Formula, Space group, Case, Theory, Remark, Initial-state As 3d binding-energy shift from the perfect crystal (mean over 3 atoms 2.9 Å from the defect's centre) [eV], Initial-state As 3d binding-energy shift from the perfect crystal (mean over 5 atoms 3.4 Å from the defect's centre) [eV], Initial-state As 3d binding-energy shift from the perfect crystal (mean over 3 atoms 4.0 Å from the defect's centre) [eV]
cubic BAs, F-43m, "C on As's site next to Si on B's site, charge 0", r2SCAN meta-GGA, such values missed their lab check; one k-point can split like atoms by about 0.3 eV, 0.16, -0.07, -0.15